Computed values

Q: What does one-shot HSE06 on r2SCAN+rVV10 orbitals and geometries give for a free-standing (001) slab of monoclinic (P21/c) HfO2 with 6 cation layers (with 1 HF taken up on each face per 26 Å² cell) (remark: not checked against measurements; sensitive to the arrangement of H; the k-mesh can miss a band edge)?
A: The electron affinity from the bulk CBM, averaged over both surfaces is 2.85 eV.

Task: estimate the r2SCAN+rVV10 result for anatase TiO2 (112) (bulk I41/amd, free-standing slab, 6 cation layers) (with 3 H2O taken up on each face per 29 Å² cell) (remark: not checked against measurements; some molecules are loosely bound and turn easily; sensitive to the arrangement of H; the k-mesh can miss a band edge).
Answer: electron affinity from the bulk CBM, averaged over both surfaces 4.53 eV

Task: estimate the one-shot HSE06 on r2SCAN+rVV10 orbitals and geometries result for a free-standing (110) film of 6 cation layers cut from tetragonal (P42/nmc) Hf0.5Zr0.5O2 (indexed on a 3.6 × 3.6 × 5.2 Å cell, Hf and Zr in alternate planes, with 2 HF taken up on each face per 26 Å² cell) (remark: not checked against measurements; it may have no barrier to the lower form; sensitive to the arrangement of H; only metastable; the k-mesh can miss a band edge).
Answer: electron affinity from the bulk CBM, averaged over both surfaces 2.22 eV

Task: estimate the r2SCAN+rVV10 result for a free-standing (112) slab of tetragonal (P42/nmc) ZrO2 with 8 cation layers (indexed on a 3.6 × 3.6 × 5.2 Å cell, with 2 × (O replaced by 2 F) on each face per 37 Å² cell) (remark: not checked against measurements; the k-mesh can miss a band edge).
Answer: electron affinity from the bulk CBM, averaged over both surfaces 4.87 eV

Task: estimate the one-shot HSE06 on r2SCAN+rVV10 orbitals and geometries result for a freestanding (10-10)-oriented film of wurtzite AlN (P63mc, 6 cation layers thick) (2×1 cell, with 3 HF taken up on each face per 31 Å² cell) (remark: not checked against measurements; some molecules are loosely bound and turn easily; sensitive to the arrangement of H; the k-mesh can miss a band edge).
Answer: electron affinity from the bulk CBM, averaged over both surfaces 3.48 eV